Q: What does r²SCAN give for Ag1 Ca2 Y1 (P4mm)?
A: The formation enthalpy is -0.12 eV per atom.

Task: estimate the DFT-LDA result for Be1 Ge2 Mg1 P4 (I-4).
Answer: formation enthalpy -0.25 eV per atom

Q: What does AM05 give for Ba1 Ga1 Sr1 (F-43m)?
A: The formation enthalpy is -0.14 eV per atom.

Task: estimate the DFT-LDA result for Ba1 Mg2 Pb3 S6 (C2/m) (remark: doubtful: it includes the strain energy of another functional's geometry).
Answer: formation enthalpy -1.11 eV per atom

Task: estimate the DFT-LDA result for ordered Sn0.0625Ge0.75Si0.1875 (P3m1).
Answer: formation enthalpy 0.04 eV per atom

Q: What does r²SCAN give for Al2 Mg1 S1 Se1 Te2 (P1)?
A: The formation enthalpy is -0.98 eV per atom.

Q: What does r2SCAN+SOC give for ordered Ti0.75Hf0.25Al2 (P3m1)?
A: The formation enthalpy is -0.43 eV per atom.

Task: estimate the WC result for Pd3 Sc1 Zn2 (P4/mmm).
Answer: formation enthalpy -0.69 eV per atom